DFT results

- amorphous InGaZnO4 with a low mass density of 5.24 g cm⁻³, Ga atom (bonded to 4 O; 3.91 Å from the defect) at an O vacancy holding two H (charge 0; as two H on metals; the missing O was bonded to 2 In and 1 Ga; nearest metals Ga at 1.8 Å, In at 2.3 Å, In at 2.4 Å, Ga at 3.2 Å and Ga at 3.4 Å): r2SCAN (remark: such values missed their lab check; a learned potential made the glass) ⁷¹Ga quadrupole coupling constant (C_Q) 14.6 MHz, electric-field-gradient (EFG) asymmetry η 0.69